Simulation summary

compound	space group	case	method	remark	average electron effective mass [m_e]
sodium hydroxide	Pbcm	-	GGA-PBEsol	-	0.43
Al2BiLaO6	I-42m	uniaxial [001] strain of -1%	r²SCAN	-	0.31
β-sodium disulfide	-	+3% biaxial strain in (0001), no Poisson relaxation	GGA-PBEsol	-	0.55
Si2GeO6	C2	-	GGA-PBE	-	0.53
pyrite-type magnesium ditelluride	-	under biaxial strain of +3% in the (111) plane	r²SCAN	doubtful	0.61
Al7As4Sb3	R3m	under biaxial strain of -1.5% in the (0001) plane	GGA-PBE	-	0.10
Li2AgF3	Immm	under 4.5 GPa pressure	PBE+D3(BJ)	-	0.70
GaYSc2SiO8	Cm	-	r²SCAN	-	0.71